| Formula | Space group | Functional | Result |
|---|---|---|---|
| K2Sr(O2)2 | I-42d | DD-r2SCANH with spin-orbit coupling | calculated band-gap energy 6.4 eV |
| Br6LiRb2Y elpasolite | - | r2SCAN+rVV10 | calculated E_g^dir 4.53 eV |